Computed values

We ran r2SCAN on polar orthorhombic (Pca21) Hf0.5Zr0.5O2 with La on 6.25% of the cation sites and F on 3.12% of the anion sites (stress-free, one quasi-random Hf15Zr15La2O62F2 cell) (remark: not checked against measurements) and found that its Hill bulk modulus is 198 GPa and its Hill shear modulus is 100 GPa.